Simulation summary

When rock-salt GaTe (Fm-3m) (-1% uniaxial strain along [111]) is calculated with PET-OMat-S (machine-learned potential), the frequency of the lowest Γ-point optical mode (negative values denote imaginary frequencies) is 71.40 cm⁻¹.
We ran hybrid DFT (HSE06) on BaRh2As (R-3m) and found that its K_0 is 80 GPa.
We ran DFT (PBEsol) on columbium (Fddd, no. 70) and found that its frequency of the lowest Γ-point optical mode (negative values denote imaginary frequencies) is 19.66 cm⁻¹.
When Mg2Zn4S5Se (P3m1, no. 156) is calculated with HISS, the calculated lowest direct bandgap is 3.328 eV.
When ordered Ba0.5Sr1.5Zn0.5Cd0.5 (Amm2, no. 38) is calculated with DFT (PBEsol), the DOS within ~0.4 eV of E_F is 0.889 states/eV per atom, the Hill shear modulus is 12.77 GPa, the isotropic Young's modulus in the Voigt–Reuss–Hill (VRH) scheme is 31.21 GPa, the highest zone-center phonon frequency of the computed cell is 115.8 cm⁻¹, the mixing energy relative to Ba4ZnCd and Sr4ZnCd in the Cmmm structure is 2.971 meV atom⁻¹ and the Poisson's ratio (Voigt–Reuss–Hill average) is 0.222.
When Y6CrIn2N3 (C2/m, no. 12) is calculated with DFT (PBEsol), the mixing energy relative to Y2InN and Y2CrN in the R-3m structure is -7.114 meV atom⁻¹, the Poisson's ratio (Voigt–Reuss–Hill average) is 0.282, the longitudinal sound velocity v_l (polycrystalline) is 4.841 km s⁻¹, the aggregate shear-wave velocity V_S is 2.665 km s⁻¹ and the Debye temperature derived from elastic moduli is 325.1 K.
We ran EAM (force field) on Ti4Al3Ag (I4/mmm, no. 139) and found that its K_0 is 66 GPa.
In the lab, unstrained FePt3 (disordered, Fm-3m) shows a saturation moment per atom of 1 μB (disordered by plastic deformation, 24.9 at.% Fe). We ran DFT (PBEsol) on L12 FePt3 (ε_[110] = +1.5%, uniaxial) (remark: not the ground state) and found that its net spin moment is 1.07 μB/atom.
We ran SevenNet-0 (machine-learned potential) on Rb2K3LiO2Te (Pmm2, no. 25) and found that its volume per atom is 30.6 Å³/atom.
We ran DFT (PBEsol) on Ga2Al2N3P (P3m1, no. 156) and found that its K_0 is 148 GPa.
When tetrapalladium sulfide (P-421c, no. 114) (ε_[100] = +2.4%, uniaxial) is calculated with r2SCAN+SOC, the volume per atom is 15.0 Å³/atom.
When Cu3Sn4 (C2/m, no. 12) is calculated with DFT (PBEsol), the DOS within ~0.2 eV of E_F is 0.349 states/eV per atom.
When ScAl5N6 (P-4m2) is calculated with TASK, the hole effective mass (harmonic mean over directions) is 1.261 mₑ.
We ran DFT (PBEsol) on InGa2Al3P6 (P-4m2, no. 115) (at a pressure of 1 GPa) and found that its frequency of the lowest Γ-point optical mode (negative values denote imaginary frequencies) is 59.35 cm⁻¹, its lattice thermal conductivity (κ_xx + κ_yy + κ_zz)/3 at room temperature is 28.55 W m⁻¹ K⁻¹, its κ_L perpendicular to c at room temperature is 33.55 W m⁻¹ K⁻¹, its c-axis component of the lattice thermal conductivity tensor at room temperature is 18.55 W m⁻¹ K⁻¹ and its directionally averaged lattice thermal conductivity at room temperature without isotope scattering is 28.88 W m⁻¹ K⁻¹.
When LiSr2AgO4 (P4/mmm, no. 123) (ε_[001] = -3%, uniaxial) is calculated with rVV10 (remark: without LO-TO splitting), the ω_max(Γ) is 536 cm⁻¹.
When Hf4PbGe (I422, no. 97) is calculated with optB88-vdW, the E_form is -0.21 eV/atom.